First-principles data

According to PET-MAD-S 1.6 (machine-learned potential), TaNbCN (Cm) has an E_form of -0.92 eV/atom. At the PBE+D3 level, Cd2Mg3Zn5Te10 (Pm) (remark: doubtful: it includes the strain energy of another functional's geometry) shows an E_form of -0.53 eV/atom. According to AM05, YSc2Al3N6 (Cm) (remark: doubtful: it includes the strain energy of another functional's geometry) has an E_form of -1.36 eV/atom. At the PBE level, Ti2NBr (P-6m2) shows an E_form of -0.81 eV/atom. At the PET-OMAD-S (machine-learned potential) level, Ga3AlAs3Sb (P3m1) shows an E_form of -0.26 eV/atom. At the SevenNet-0 (machine-learned potential) level, the Ag-Au-Cu-Al compound AgAuCu3Al5 (Cm) shows an E_form of -0.22 eV/atom. According to SevenNet-0 (machine-learned potential), palladium platinum telluride (Pd3PtTe4) (P-3m1) has an E_form of -0.37 eV/atom. At the PET-OMAD-S (machine-learned potential) level, LiAsSe2 (C2/m) shows an E_form of -0.55 eV/atom.